DFT results

ScPdGa in Cmcm by SevenNet-0 (machine-learned potential) => Hill-averaged shear modulus G_H 28.46 GPa, isotropic Young's modulus in the Voigt–Reuss–Hill (VRH) scheme 78.78 GPa, ν_VRH 0.384, aggregate compressional wave velocity V_P 4.667 km/s, S-wave velocity of the polycrystalline material 2.026 km/s, Debye temperature (elastic) 261.7 K
Sn2SiGe2 in Imm2 by SevenNet-l3i5 (machine-learned potential) => Hill-averaged shear modulus G_H 18.38 GPa, isotropic Young's modulus in the Voigt–Reuss–Hill (VRH) scheme 50.03 GPa, highest Γ-point phonon frequency of the simulation cell 327.2 cm^-1, Sn2Si3–Sn2Ge3 mixing energy (Imm2 endmembers as reference) -12.62 meV/atom, ν_VRH 0.361, hardness (Vickers, empirical estimate) 2.776 GPa
BaCaCdSb2 in Cmc21 by SevenNet-0 (machine-learned potential) => Hill-averaged shear modulus G_H 11.13 GPa, isotropic Young's modulus in the Voigt–Reuss–Hill (VRH) scheme 29.72 GPa, ν_VRH 0.335, aggregate compressional wave velocity V_P 2.933 km/s, S-wave velocity of the polycrystalline material 1.462 km/s, Debye temperature (elastic) 150.8 K
FePtF6 in R-3 by PET-OMat-S (machine-learned potential) => Hill-averaged shear modulus G_H 21.22 GPa, isotropic Young's modulus in the Voigt–Reuss–Hill (VRH) scheme 52.01 GPa, C11 50.73 GPa, C12 7.17 GPa, C13 29.92 GPa, C33 72.25 GPa
WRu3N4 in P3m1 by PET-OMat-S (machine-learned potential) => Hill-averaged shear modulus G_H 133.6 GPa, isotropic Young's modulus in the Voigt–Reuss–Hill (VRH) scheme 348.7 GPa, C11 447.8 GPa, C12 178.3 GPa, C13 223.8 GPa, C33 564.2 GPa
BeZn4Se5 in I-4m2 by PET-MAD-S 1.6 (machine-learned potential) => Hill-averaged shear modulus G_H 33.51 GPa, isotropic Young's modulus in the Voigt–Reuss–Hill (VRH) scheme 85.45 GPa, C11 114.2 GPa, C12 25.20 GPa, C13 49.31 GPa, C33 93.44 GPa
Ag2TeI6 in P-31m by rVV10 => Hill-averaged shear modulus G_H 5.87 GPa, isotropic Young's modulus in the Voigt–Reuss–Hill (VRH) scheme 15.95 GPa, C11 34.51 GPa, C12 15.19 GPa, C13 12.16 GPa
NbCuRhAl in P4mm by PET-MAD-S 1.6 (machine-learned potential) => Hill-averaged shear modulus G_H 75.73 GPa, isotropic Young's modulus in the Voigt–Reuss–Hill (VRH) scheme 197.4 GPa, C11 272.8 GPa, C12 96.92 GPa, C13 136.2 GPa, C33 220.9 GPa